The Feᵢ defect in monoclinic HfO₂ (charge +3, spin 3/2, about Ci symmetry, nucleus: Hf with 7 O at 2.02 to 2.24 Å and 1 Fe at 2.59 Å, 2.59 Å from the atom with the most spin, mean of 2 alike) was studied in HSE06 (remark: hardly checked against measurements for such a metal; the isotropic part lacks core polarization), where its smallest-magnitude principal value of the ¹⁷⁷Hf hyperfine tensor equals -1.87 MHz, its ¹⁷⁷Hf HFC principal value Aii (second largest in magnitude) equals -2.12 MHz and its ¹⁷⁷Hf A-tensor eigenvalue of largest magnitude equals -2.55 MHz.